First-principles data

Q: What does r2SCAN on HSE06 geometries give for the Sr–Zr complex ($\mathrm{Sr_{Hf}}$–$\mathrm{Zr_{Hf}}$) in monoclinic hafnia (charge -1, spin 1/2, about C1 symmetry, nucleus: O with 2 Hf at 2.03 to 2.10 Å, 1 O at 2.09 Å and 1 Sr at 2.37 Å, with the most spin) (remark: in a test radical the isotropic part was over 25% off the all-electron value)?
A: The Fermi contact hyperfine coupling a$_{iso}$ of ¹⁷O is -81.8 MHz and the axial component of the ¹⁷O hyperfine tensor, (A∥ − A$_{iso}$)/2 is -87.4 MHz.

Task: estimate the r2SCAN on HSE06 geometries result for the C–Si complex ($\mathrm{C_{O}}$–$\mathrm{Si_{Al}}$) in alpha-aluminum oxide (charge 0, spin 1/2, about C1 symmetry, nucleus: O with 3 Al at 1.88 to 1.98 Å and 1 Si at 1.92 Å, 2.66 Å from the atom with the most spin) (remark: in a test radical the isotropic part was over 25% off the all-electron value).
Answer: Fermi contact hyperfine coupling a$_{iso}$ of ¹⁷O -11.8 MHz and axial component of the ¹⁷O hyperfine tensor, (A∥ − A$_{iso}$)/2 -4.35 MHz

Task: estimate the r2SCAN on HSE06 geometries result for Cl on O's site next to Ga on Zr's site in monoclinic ZrO2 (P21/c) (charge -1, spin 1/2, on the O site with 3 Zr at a mean 2.09 Å, about C1 symmetry, nucleus: O with 4 Zr at 2.12 to 2.30 Å, 2.12 Å from the atom with the most spin) (remark: this charge is never the stable one; in a test radical the isotropic part was over 25% off the all-electron value).
Answer: Fermi contact hyperfine coupling a$_{iso}$ of ¹⁷O -3.23 MHz and axial component of the ¹⁷O hyperfine tensor, (A∥ − A$_{iso}$)/2 -6.16 MHz